Calculated properties

We ran MS2 on rhombohedral VNbTaC2 (space group R3m, rhombohedral) (uniaxial strain ∥ [0001]: +1.5%) and found that its D(E) averaged from about 0.2 eV below to about 0.2 eV above EF is 0.387 states/eV per atom.

We ran optB88-vdW on RuCoNiSi6 (space group P3m1) and found that its D(E) averaged from about 0.2 eV below to about 0.2 eV above EF is 0.362 states/eV per atom.

We ran PBE on tetragonal tantalum diarsenide (space group I4/mmm, tetragonal) and found that its D(E) averaged from about 0.2 eV below to about 0.2 eV above EF is 0.467 states/eV per atom, its Fermi velocity averaged over the Fermi surface is 8.673 10⁵ m/s, its Drude plasma energy ħω_p averaged over directions is 8.120 eV, its in-plane Drude plasma frequency is 8.251 eV, its free-carrier plasma energy in the c direction is 7.851 eV and its direction-averaged resistivity scaling figure of merit (ρ0λ) is 7.614 10⁻¹⁶ Ω m².

When cubic SnAuMgLi (space group F-43m, cubic) (constrained to the LiMgPdSn lattice) is calculated with PBE, the D(E) averaged from about 0.2 eV below to about 0.2 eV above EF is 0.160 states/eV per atom, the Fermi velocity averaged over the Fermi surface is 8.232 10⁵ m/s, the shear modulus (VRH average) is 26.33 GPa, the E_Hill is 72.20 GPa, the elastic stiffness constant C11 is 102.2 GPa and the elastic stiffness constant C12 is 88.71 GPa.

We ran LDA on tetragonal Cr2PbSiO6 (space group P4mm, tetragonal) (constrained to the PbCr2GeO6 lattice) and found that its D(E) averaged from about 0.2 eV below to about 0.2 eV above EF is 0.387 states/eV per atom, its spin polarization ratio near the Fermi energy is 98.73 % and its maximum local spin moment is 2.110 μ_B.

We ran PBEsol on orthorhombic Fe4Mn4CO (space group Pmmm, orthorhombic) and found that its D(E) averaged from about 0.2 eV below to about 0.2 eV above EF is 1.155 states/eV per atom, its spin polarization ratio near the Fermi energy is -8.33 % and its maximum local spin moment is 2.904 μ_B.

When orthorhombic ordered In0.75Ga0.25Se (space group Cmmm, orthorhombic) (uniaxial strain ∥ [001]: -1.5%) is calculated with r²SCAN, the D(E) averaged from about 0.2 eV below to about 0.2 eV above EF is 0.352 states/eV per atom, the energy relative to the unstrained structure is 0.872 meV atom⁻¹ and the uniaxial stress σ (positive in tension) is -0.858 GPa.

When cubic perovskite NbSrO3 (space group Pm-3m, cubic) is calculated with PBEsol (remark: doubtful), the D(E) averaged from about 0.2 eV below to about 0.2 eV above EF is 0.237 states/eV per atom.

When orthorhombic Zr2HfMg (space group Pmm2, orthorhombic) (under an applied pressure of 8 GPa) is calculated with PBEsol, the D(E) averaged from about 0.2 eV below to about 0.2 eV above EF is 1.036 states/eV per atom.

When trigonal GaInAsSb (space group P3m1, trigonal) is calculated with r²SCAN, the D(E) averaged from about 0.2 eV below to about 0.2 eV above EF is 0.090 states/eV per atom.

We ran LDA on MgSnN2 (space group P-6m2) (remark: doubtful) and found that its D(E) averaged from about 0.2 eV below to about 0.2 eV above EF is 0.053 states/eV per atom.

We ran LDA (VWN) on orthorhombic NiFeB (space group Ima2, orthorhombic) and found that its D(E) averaged from about 0.2 eV below to about 0.2 eV above EF is 0.827 states/eV per atom, its spin polarization ratio near the Fermi energy is -33.72 % and its maximum local spin moment is 1.652 μ_B.